Simulation summary

Formula & Space group & System & Functional & Remark & Result & experiment \\
\hline
(0001)-oriented La₅Sn₃Se surface & P6₃/mcm & - & r2SCAN+rVV10 & - & work function Φ 2.79 eV & - \\
NaZnInSeS₂ & R3m & - & r2SCAN & - & magnetic moment 0.00 Bohr magnetons per atom & - \\
SnNbO4 & Cm & (20-1) surface & r2SCAN & may be polar & surface formation energy 0.75 J/m2 & - \\
Hf₂IrHg & P4/nmm & - & r2SCAN & - & calculated E_g 0.00 eV & - \\
GaTaMo₂Te₃ & P2₁/m & - & r2SCANh & - & V/N 26.1 Å^3/atom & - \\
Zr₂GaSb₃ & P4̄m2 & - & r2SCAN & - & crystal density 7.57 g/cm^3; decomposition energy ΔE_d (compound minus competing phases) -23 meV atom⁻¹; energy of cohesion 4.30 eV atom⁻¹; density of states at the Fermi level 0.32 per eV per atom & - \\
Cs₄Rb₈Cu₁₂V₇SbO₃₂ & R3m & - & r2SCAN & - & crystal density 4.22 g/cm^3; decomposition energy ΔE_d (compound minus competing phases) 53 meV atom⁻¹; energy of cohesion 4.67 eV atom⁻¹ & - \\
(101̄)-oriented K₃NaRu₂O₈ surface & C2/c & - & r2SCAN & - & surface formation energy 0.40 J/m2 & - \\
Ca₄MgSe₅ & I4/m & - & G0W0 from r2SCAN (with r2SCAN's spin-orbit coupling added) & - & calculated E_g^dir (G0W0+SOC) 4.30 eV; calculated minimum direct gap minus fundamental gap from G0W0 with spin-orbit coupling 0.26 eV & - \\
(022̄1)-oriented LiAlZr₆I₁₂ surface & R3̄ & - & r2SCAN+rVV10 & - & surface formation energy 0.33 J/m2 & - \\
Zr₃NiSb₇ & Pnma & - & r2SCAN & - & calculated E_g 0.00 eV & - \\
ZnGa₅HfN₇ & Cm & - & r2SCAN & - & magnetic moment 0.00 Bohr magnetons per atom & - \\
GeTe & R3̄m & - & r2SCAN & - & K_0 21 GPa & GeTe (R3m): bulk modulus 49.9 GPa \\
CaCdSi2N4 & I-4 & - & HSE06 & - & magnetic moment 0.00 Bohr magnetons per atom & - \\
(100)-oriented Pd₆PtAu₂Hg₉ surface & Cmmm & - & r2SCAN & - & surface formation energy 0.75 J/m2 & - \\
Ca₉(OH)₁₆Te·H₂O & Cm & - & r2SCAN+rVV10 & - & E_f -1.95 eV atom⁻¹ & - \\